- NaF (P63/mmc), (11-20) surface: DFT (r2SCAN) specific surface energy 0.7 J m⁻²
- YSc₄CO₄(101) surface (I4/m): DFT (r2SCAN) specific surface energy 1.4 J m⁻²
- rutile MgF₂(210) surface (P4₂/mnm): DFT (r2SCAN) specific surface energy 0.9 J m⁻²
- BaRu4B4 (P42/n), (100) surface: DFT (r2SCAN) specific surface energy 1.7 J m⁻²
- CdSnCl₆(0001) surface (R3̄): r²SCAN+rVV10 specific surface energy 0.2 J m⁻²
- SrAl₂H₂(0001) surface (P3̄m1): r²SCAN+rVV10 specific surface energy 0.9 J m⁻²
- CsMgCl₃(213̄0) surface (P6₃/mmc): r²SCAN+rVV10 specific surface energy 0.3 J m⁻²
- Hf₄CS(0001) surface (P6₃/mmc): DFT (r2SCAN) specific surface energy 1.6 J m⁻²
- HfIr₂Pt(0001) surface (P3̄m1): DFT (r2SCAN) specific surface energy 2.4 J m⁻²
- Rb₂Rh₃Pb₅(0001) surface (R3̄m): DFT (PBE) specific surface energy 0.1 J m⁻²
- Lu₂In(112̄0) surface (P6₃/mmc): DFT (PBE) specific surface energy 1.0 J m⁻²
- B19 MoIr (Pmma), (001) surface: DFT (r2SCAN) specific surface energy 2.6 J m⁻²
- Ag₂BiTaO₆(112̄0) surface (R3̄): r²SCAN+rVV10 specific surface energy 0.8 J m⁻²
- BaLaNi₂C₄(100) surface (Amm2), no spin: DFT (r2SCAN) specific surface energy 0.8 J m⁻²
- 2H-CdI₂(101̄3) surface: r²SCAN+rVV10 specific surface energy 0.2 J m⁻²
- SrAl₄(100) surface (I4/mmm): r²SCAN+rVV10 specific surface energy 1.0 J m⁻²
- MgNiGa₂(010) surface (Cmcm), no spin: DFT (r2SCAN) specific surface energy 1.0 J m⁻²
- YbC6 (P63/mmc), (0001) surface: r²SCAN+rVV10 specific surface energy 0.7 J m⁻²
- BaPb₃(100) surface (Pm3̄m): r²SCAN+rVV10 specific surface energy 0.6 J m⁻²
- Zr₂Ir₂Zn(001) surface (Immm): DFT (r2SCAN) specific surface energy 2.0 J m⁻²
- ordered Hf₀.₅Zr₀.₅O(010) surface (Cm): DFT (r2SCAN) specific surface energy 1.8 J m⁻²
- ThIr3Si2 (P6/mmm), (11-21) surface: r²SCAN+rVV10 specific surface energy 2.0 J m⁻²
- BaTaO₂N(201) surface (P4/mmm), another cut: r²SCAN+rVV10 specific surface energy 1.8 J m⁻²
- Fe2TiSi (Fm-3m), (331) surface, no spin: r²SCAN+rVV10 specific surface energy 3.7 J m⁻²
- Pt5Si (I4/mcm), (105) surface: DFT (r2SCAN) specific surface energy 1.7 J m⁻²
- Y2CuO2Cl3 (P21/m), (10-2) surface: r²SCAN+rVV10 (remark: may be polar) specific surface energy 0.5 J m⁻²
- ThRuSi₃(100) surface (I4mm): r²SCAN+rVV10 specific surface energy 1.7 J m⁻²
- LuYPt₂(110) surface (Fm3̄m): DFT (r2SCAN) specific surface energy 1.1 J m⁻²
- BaNiSn₃(103) surface (I4mm), no spin: r²SCAN+rVV10 specific surface energy 0.9 J m⁻²
- ordered GeTe₀.₅Se₀.₅S(010) surface (P1): r²SCAN+rVV10 specific surface energy 0.5 J m⁻²
- Sr₂PdAu(331) surface (Fm3̄m): DFT (r2SCAN) specific surface energy 0.6 J m⁻²
- brannerite-type MgV₂O₆(001) surface: DFT (r2SCAN) specific surface energy 0.5 J m⁻²